## amorphous In-Ga oxide (In:Ga = 3:1), O atom (bonded to 4 In; to 3 In without the defect; 2.83 Å from the defect) at an O vacancy (charge 0; the missing O was bonded to 3 In and 1 Ga; nearest metals In at 1.5 Å, In at 2.4 Å, Ga at 2.5 Å, In at 2.6 Å and In at 2.8 Å)
HSE06 on r2SCAN geometries results
remark: such values missed their lab check; a learned potential made the glass; it may ionize in a larger cell; includes a lasting rearrangement of the glass
quadrupole coupling C_Q of ¹⁷O: 2.62 MHz

## dissociation of adsorbed SiH₃N(CH₃)₂ into adsorbed SiH₂N(CH₃)₂ and H on the Si-terminated C54-TiSi₂(111) surface precovered with 1.7 C₆H₆/nm², 1.82 nm² cell
optB88-vdW//rev-vdW-DF2 results
remark: the same calculation in rev-vdW-DF2 missed its lab check on clean surfaces' barriers; the clean surface's cell may differ in width
energy of the transition state less that on the clean surface, both relative to the gas: -0.07 eV

## clean α-Al₂O₃(0001), O atom (bonded to C and Ti) of intact adsorbed Ti(OiPr)4, coverage 0.73 per nm²
PBEsol ΔSCF on r2SCAN+rVV10 geometries results
remark: not checked against measurements
core-level O 1s binding-energy shift (relative to O bonded to C and Ti in gaseous Ti(OiPr)4): -0.08 eV

## glassy Ga₂O₃, O atom (neighbours Ga at 1.83 Å (which has 4 O), Ga at 2.01 Å (5 O), Ga at 2.10 Å (5 O); 2.22 Å from the defect) at an O vacancy (charge +2; the missing O was bonded to 3 Ga; nearest metals Ga at 1.8 Å, Ga at 2.5 Å, Ga at 2.5 Å, Ga at 2.5 Å and Ga at 3.1 Å)
HSE06 on r2SCAN geometries results
remark: such values missed their lab check; a learned potential made the glass; includes a lasting rearrangement of the glass
quadrupole coupling C_Q of ¹⁷O: 6.15 MHz
field-gradient asymmetry η: 0.42

## bare monoclinic ZrO2(-111), F atom (bonded to C, and to Zr of the surface) of intact adsorbed CHF3, coverage 0.75 per nm²
r2SCAN ΔSCF on r2SCAN+rVV10 geometries results
remark: not checked against measurements
core-level F 1s binding-energy shift (relative to F bonded to C in gaseous CHF3): -0.81 eV
initial-state part of the F 1s shift (relative to F bonded to C in gaseous CHF3): 0.99 eV
final-state (screening) part of the F 1s shift (relative to F bonded to C in gaseous CHF3): -1.80 eV

## 4H-SiC, nearest-neighbor Cl_C–Oᵢ pair, 4H polytype, charge +3, on the C site with 4 Si at 1.88 to 1.90 Å, atom: O with 1 C at 1.43 Å and 1 Si at 1.62 Å, part of the defect
r2SCAN ΔSCF results
remark: such values missed their lab check
core-level O 1s binding-energy shift (relative to O on C's site at charge +2): -1.16 eV
initial-state part of the O 1s shift (relative to O on C's site at charge +2): -1.87 eV
final-state (screening) part of the O 1s shift (relative to O on C's site at charge +2): 0.71 eV

## reaction IrCp(CO)2* → Ir(cyclo[CCHCHCHCH])(CO)2* + H* on Ir(111) precovered with 3.7 NH per nm², 1.61 nm² cell
optB88-vdW//rev-vdW-DF2 results
remark: the same calculation in rev-vdW-DF2 missed its lab check on clean surfaces' barriers; an adsorbate's ring lies on the surface, and has nearly left its metal; the layer has a lower arrangement that the search missed; the layer rearranges into a higher form than its reference, and a lower one may exist; the search may have missed a lower arrangement of the layer
activation barrier from the adsorbed reactant: 0.99 eV

## the gas-phase dissociative electron attachment e⁻ + As(CF3)2 → As(CF3) + CF3⁻
CCSD(T)//ωB97X-D3(BJ) results
remark: not checked against measurements
thermochemical threshold energy at 0 K: 0.65 eV

## a-In–Ga–Zn–O with cation ratio In:Ga:Zn = 1:1:4, O atom (bonded to 1 In, 1 Ga and 1 Zn at 1.82 to 2.07 Å), defect-free, quenched sample 5
r2SCAN with semicore states results
remark: such values missed their lab check; a learned potential made the glass
quadrupole coupling C_Q of ¹⁷O: 4.90 MHz

## exchange reaction TaH₂I₃(g) + AlH₃(g) → TaH₃I₂(g) + AlH₂I(g)
ωB97X-D3(BJ) results
activation entropy at 298 K and 1 bar (from separated reactants, singlet path): -159.0 J/(mol K)
zero-point contribution to the activation enthalpy (from separated reactants, singlet path): 14.5 kJ/mol

## orthorhombic Mo₂C (space group Pbcn, No. 60), vanadium diffusion by exchange with a vacancy, on Mo's site, paired with a vacancy of Mo, axes a < c < b
RPBE on r2SCAN geometries results
remark: the same calculation in r2SCAN missed its lab check; a structure wasn't relaxed in its final electronic state
activation energy of diffusion at a fixed vacancy concentration: 2.53 eV

## Ge(100)-(2×1) slab fully I-capped at the dimers, one I per dimer atom, etch step (*Ge)2(*GeI)GeI + Br(g) → (*Ge)2GeIBr + *GeI• (Br• breaking the Ge-Ge dimer bond), 1.28 nm² cell
r2SCAN+rVV10 results
remark: a ligand bridges two atoms, which the equation doesn't show; its electronic state is in doubt; without the halogen atom's spin-orbit coupling
zero-point correction to the reaction energy (from the separated reactants to the product): 0.02 eV

## cubic C (space group Fd3̄m, No. 227), Na_C defect, net spin 0 μB at charge +1 and 1 μB at charge 0, in a metastable form at charge 0
DD-r2SCAN results
remark: the spin is unsure; may be a broken-symmetry spin state; such values missed their lab check
relaxation energy (charge +1, from the geometry of charge 0): 0.28 eV
Huang Rhys factor (charge +1, from the geometry of charge 0): 8.6
effective phonon energy (charge +1, along the +1/0 configuration coordinate): 33 meV
relaxation energy (charge 0, from the geometry of charge +1): 0.19 eV
Huang Rhys factor (charge 0, from the geometry of charge +1): 5.9
effective phonon energy (charge 0, along the +1/0 configuration coordinate): 32 meV

## bare AlAs (110) surface, reaction NH3(g) → NH2* + H* (dissociative adsorption; NH2 goes to the Al atom and H to the As atom) at two bonded surface atoms (bare Al and bare As), 1.36 nm² cell
r2SCAN+rVV10 results
zero-point correction to the activation barrier (from the adsorbed state): -0.23 eV
zero-point correction to the transition-state energy (relative to the separated reactants): -0.10 eV
zero-point correction to the adsorption energy before reaction: 0.13 eV
zero-point correction to the reaction energy (from the separated reactants to the product): -0.07 eV

## CH₃CH* → CH₂CH* + H* step on a θ-CuAl₂(101) slab with mixed Al/Cu termination
r2SCAN+rVV10//rev-vdW-DF2 results
remark: the same calculation in rev-vdW-DF2 missed its lab check
activation barrier from the adsorbed reactant: 1.06 eV

## F on Se's site in free-standing monolayer GeSe (puckered)
dielectric-dependent range-separated hybrid r2SCAN results
remark: the defect holds the carrier little better than the perfect sheet does; the same atoms are lower as another defect; an unsure charge correction; such values missed their lab check
transition level above valence band (-1/-2): 2.42 eV
transition level below conduction band (-1/-2): 0.23 eV
transition level relative to the vacuum level (-1/-2): -3.09 eV

## Si2N2O (space group Cmc21), Al on Si's site next to P on Si's site, charge 0, C1 symmetry
HSE06 at r2SCAN's lattice results
bond length P-O (at the defect): 1.514 Å

## gas-phase ligand-exchange TS for Co(CH₂CHCH₂)(CO)₃ + SiCl₄ → CoCl(CO)₃ + SiCl₃CH₂CHCH₂, triplet path, step 2 of 2
ωB97X-D3(BJ) results
Co-C distance (bond that the reaction breaks): 2.56 Å
Co-C Mayer bond order (bond that the reaction breaks): 0.44
Si-Cl distance (bond that the reaction breaks): 2.32 Å
Si-Cl Mayer bond order (bond that the reaction breaks): 0.69
Co-Cl distance (bond that the reaction forms): 2.47 Å
Co-Cl Mayer bond order (bond that the reaction forms): 0.44

## Si(111), with one OH on each top Si atom, band of the O-H stretch of weakly hydrogen-bonded OH bonded to Si (one mode per cell) at the reacting site after the step O-H* + MoO2Cl2 → O-MoO2Cl* + HCl, 1.2 nm² cell
r2SCAN+rVV10 results
remark: an idealized termination; the product may have lower forms; rough for a hydrogen-bonded group
anharmonic wavenumber (Morse estimate): 3549 cm-1

## hexagonal La2O3 (space group P-3m1), Al on La's site next to Ge on La's site, charge -3, at a 4-fold site of O, C1 symmetry, local vibrational mode: the 4th highest of 4
r²SCAN results
share of the mode's kinetic energy (on the defect's Al): 0.30
share of the mode's kinetic energy (on an O 1.80 Å from the defect's Al, the higher in share of 2 such): 0.28
share of the mode's kinetic energy (on an O 1.80 Å from the defect's Al, the lower in share of 2 such): 0.17
share of the mode's kinetic energy (on an O 1.79 Å from the defect's Al): 0.09
share of the mode's kinetic energy (on an O 1.75 Å from the defect's Al): 0.03
angle of the motion from the c axis (for the defect's Al): 35 degrees

## amorphous In-Ga oxide (In:Ga = 1:1), O atom (bonded to 1 In and 2 Ga; 2.25 Å from the defect) at interstitial H (charge -1; as a hydroxyl; nearest metals Ga at 2.6 Å, In at 2.6 Å, In at 2.6 Å, Ga at 3.1 Å and In at 3.2 Å)
r²SCAN results
remark: such values missed their lab check; a learned potential made the glass; it may ionize in a larger cell; metals trap two of the electrons, and in HSE06 such forms are almost never as stable as charge +1; includes a lasting rearrangement of the glass
quadrupole coupling C_Q of ¹⁷O: 5.36 MHz
field-gradient asymmetry η: 0.44

## amorphous In-Ga-Zn oxide (In:Ga:Zn = 1:2:1), Zn atom (bonded to 4 O; 3.86 Å from the defect) at interstitial H (charge -1; as a hydroxyl; nearest metals Ga at 2.4 Å, Ga at 2.4 Å, In at 2.8 Å, Ga at 2.9 Å and Ga at 3.0 Å)
LAK on r2SCAN geometries results
remark: such values missed their lab check; a learned potential made the glass; it may ionize in a larger cell; metals trap two of the electrons, and in HSE06 such forms are almost never as stable as charge +1; includes a lasting rearrangement of the glass
quadrupole coupling C_Q of ⁶⁷Zn: -19.7 MHz

## orthorhombic HfO₂ (space group Pca2₁, No. 29), nearest-neighbor Si_Hf–Y_Hf pair, charge 0, spin 1/2, about C1 symmetry, nucleus: Hf with 7 O at 2.03 to 2.37 Å, 2.05 Å from the atom with the most spin
PBEsol on HSE06 geometries results
remark: a lower, rearranged state exists; the electron may be partly the host's own; the isotropic part lacks core polarization
isotropic ¹⁷⁷Hf hyperfine coupling a: -12.2 MHz
axial ¹⁷⁷Hf hyperfine coupling b (A∥ = a + 2b): -0.35 MHz

## Ir-site S at the coincidence interface of IrAl(110) on O-terminated α-quartz SiO₂(0001), one solute atom per 1.27 nm², matched at 10:6 surface cells, rotated by 0°, SiO2 strained by 1.4% and -0.6%
r²SCAN results
remark: not checked against measurements; an idealized interface, with no sites tried inside the SiO2; the partner has distorted; the host has moments that may be an artifact; the fracture surfaces are metastable; the conductor would break within itself first; the bare oxygen-rich face may have a lower form
free-surface segregation energy from a substitutional site in bulk IrAl (negative if bound) (solute on the IrAl fracture surface): -6.59 eV